Calculated properties

* diamond-cubic germanium, (C_Ge + N_Ge) complex, at the measured lattice, charge -2, spin 1/2, about C1 symmetry, nucleus: Ge with 3 Ge at 2.49 to 2.53 Å, with the most spin: hybrid DFT (HSE06) (remark: probably depends on the cell's size; the isotropic part lacks core polarization) isotropic ⁷³Ge hyperfine coupling a -207 MHz, axial ⁷³Ge hyperfine coupling b (A∥ = a + 2b) -8.31 MHz
* rutile germanium dioxide, point defect Pt_Ge, charge +1, spin 1/2, about D2h symmetry, nucleus: Ge with 6 O at 1.85 to 1.92 Å, 3.48 Å from the atom with the most spin, mean of 4 alike: DD-PBE0 on HSE06 geometries (remark: the isotropic part lacks core polarization) isotropic ⁷³Ge hyperfine coupling a 2.03 MHz, axial ⁷³Ge hyperfine coupling b (A∥ = a + 2b) -0.05 MHz